DFT results

Antisite lead on the barium sublattice (Pb_Ba) in rhombohedral barium hexafluoroplumbate (BaPbF6) in R-3 was studied in hybrid DFT (HSE06) (remark: further charges may be stable), where its trap level Et − Ev (+2/0) equals 1.59 eV and its trap depth Ec − Et (+2/0) equals 3.77 eV.

Within DFT (r2SCAN), the (10-11) facet of hexagonal SrPd5 in P6/mmm (terminated by a half-occupied layer of Pd over Pd and Pd) is found to have a work function of 4.44 eV.

Within DFT (r2SCAN), the (20-1) facet of monoclinic Sr2MgReO6 in C2/m (terminated by a half-occupied layer of Mg over SrO2) is found to have a γ_surf of 1.38 J m⁻².

Within hybrid DFT (HSE06), a substitutional nitrogen impurity at the oxygen site (N_O) in orthorhombic calcium diselenite (CaSe2O5) in Pbca (site 8c at 0.24 0.13 0.77) is found to have a trap level Et − Ev (0/-1) of 1.74 eV and a trap depth Ec − Et (0/-1) of 3.16 eV.

The (001) facet of tetragonal Mg3ZnO4 in P4/mmm (terminated by MgO over MgO and MgO, from the bulk band edges) was studied in hybrid DFT (HSE06), where its valence band maximum below the vacuum level equals 5.36 eV.

The (100) facet of orthorhombic Mn3SiO4F2 in Pnma (terminated by 2 F over MnO) was studied in r²SCAN+U, where its γ_surf equals 0.75 J m⁻².

Cl on F's site in SrCF in C2/m (in the growth that favours it most) was studied in r²SCAN with HSE06 band edges, where its formation energy (EF = Eg/2) equals 1.12 eV.

Within r²SCAN+U, the (11-20) surface of La2MgVO6 in R-3 (ending in O over O and O, from the bulk band edges) is found to have an E_vac − E_CBM of 3.81 eV.